DFT results

- As in place of one Mo atom 2.1 Å below the Mo(110) surface: rev-vdW-DF2 As z-coordinate relative to the top atoms of the clean slab (positive towards vacuum) -2.17 Å, Δr(As) relative to the lattice site 0.04 Å, As–Mo NN distance 2.68 Å, atoms-in-molecules (AIM) charge of arsenic -0.63 e, maximal displacement magnitude among host atoms 0.07 Å